Computed values

DFT (r2SCAN) run on ScNi5Al7 (space group Imm2) finished: wavelength of the dip in R(λ) = 400 nm, minimum reflectance of the dip = 46 %
DFT (r2SCAN) run on Sr2RuZn6 (space group No. 164) finished: wavelength of the dip in R(λ) = 400 nm, minimum reflectance of the dip = 58 %
DFT (r2SCAN) run on CrNi2Ir (space group I-4m2) finished: wavelength of the dip in R(λ) = 460 nm, minimum reflectance of the dip = 61 %
DFT (r2SCAN) run on HfRh2Pd (space group No. 123) finished: wavelength of the dip in R(λ) = 600 nm, minimum reflectance of the dip = 41 %
DFT (r2SCAN) run on Y3Ni2In4 (space group No. 174) finished: wavelength of the dip in R(λ) = 460 nm, minimum reflectance of the dip = 50 %
r2SCAN+rVV10 run on Na3PoS2 (space group No. 72) finished: wavelength of the dip in R(λ) = 440 nm, minimum reflectance of the dip = 23 %
DFT (r2SCAN) run on Sr2AgGa4Ge3 (space group No. 115) finished: wavelength of the dip in R(λ) = 400 nm, minimum reflectance of the dip = 55 %
DFT (r2SCAN) run on YScO2 (space group No. 166) finished: wavelength of the dip in R(λ) = 420 nm, minimum reflectance of the dip = 10 %
DFT (r2SCAN) run on ScRuPdIn (space group No. 216) finished: wavelength of the dip in R(λ) = 600 nm, minimum reflectance of the dip = 44 %
DFT (r2SCAN) run on Mg3Cu8Ga (space group No. 160) finished: wavelength of the dip in R(λ) = 670 nm, minimum reflectance of the dip = 68 %
r2SCAN+rVV10 run on Sr9Sb3N2 (space group No. 164) finished: wavelength of the dip in R(λ) = 690 nm, minimum reflectance of the dip = 13 %
r2SCAN+rVV10 run on CoPt2Se6 (space group No. 12) finished: wavelength of the dip in R(λ) = 670 nm, minimum reflectance of the dip = 41 %
DFT (r2SCAN) run on V4Mn3Co (space group Pmmm) finished: wavelength of the dip in R(λ) = 580 nm, minimum reflectance of the dip = 51 %
DFT (r2SCAN) run on PrPdIn (space group No. 189) finished: wavelength of the dip in R(λ) = 440 nm, minimum reflectance of the dip = 45 %
r2SCAN+rVV10 run on La6Si2BiTe3 (space group No. 12) finished: wavelength of the dip in R(λ) = 630 nm, minimum reflectance of the dip = 31 %
r2SCAN+rVV10 run on SrNiSb (space group No. 12) finished: wavelength of the dip in R(λ) = 400 nm, minimum reflectance of the dip = 28 %
DFT (r2SCAN) run on Ta (space group Im-3m) finished: wavelength of the dip in R(λ) = 550 nm, minimum reflectance of the dip = 33 %
DFT (r2SCAN) run on LaY3B24 (space group No. 123) finished: wavelength of the dip in R(λ) = 630 nm, minimum reflectance of the dip = 5 %
r2SCAN+rVV10 run on Li2ZrGeTe4 (space group No. 10) finished: wavelength of the dip in R(λ) = 520 nm, minimum reflectance of the dip = 31 %
DFT (r2SCAN) run on ScPd2Cu (space group No. 225) finished: wavelength of the dip in R(λ) = 670 nm, minimum reflectance of the dip = 40 %
DFT (r2SCAN) run on Rh3Pd (space group P4/mmm) finished: wavelength of the dip in R(λ) = 410 nm, minimum reflectance of the dip = 76 %
DFT (r2SCAN) run on SrNbO3 (space group No. 167) finished: wavelength of the dip in R(λ) = 500 nm, minimum reflectance of the dip = 0.0 %
DFT (r2SCAN) run on Mg2Ir (space group No. 139) finished: wavelength of the dip in R(λ) = 410 nm, minimum reflectance of the dip = 39 %
DFT (r2SCAN) run on Hf2ZrNbN (space group P4/mmm) finished: wavelength of the dip in R(λ) = 450 nm, minimum reflectance of the dip = 48 %